Simulation summary

## tetragonal AuRhSn4 (P4/mmm)
r2SCAN results
ħω_p: 5.47 eV
root-mean-square Fermi velocity: 8.90 ×10⁵ m/s
product of electrical resistivity ρ and carrier mean free path λ: 15.4 ×10⁻¹⁶ Ω m²
lowest plasma frequency ωp: 5.26 eV
highest plasma frequency ωp in any direction: 5.87 eV
ρλ along the most favorable axis: 13.4 ×10⁻¹⁶ Ω m²